{"formula": "Ruddlesden-Popper Zr2Ba3S7", "sg": "I4/mmm", "xc": "r2SCAN+rVV10", "remark": "without LO-TO splitting", "top optical phonon [cm⁻¹]": 382}